Computed values

Q: What does vdW-DF give for monoclinic K$_{3}$BAs$_{2}$ (C2/c, No. 15)?
A: The average volume per atom is 33 A^3/atom.

Task: estimate the MACE-MPA-0 (machine-learned potential) result for triclinic ordered Zn$_{0.5}$Cd$_{0.5}$PbP$_{1.5}$As$_{0.5}$ (P1, No. 1).
Answer: heat of formation 0.1 eV atom⁻¹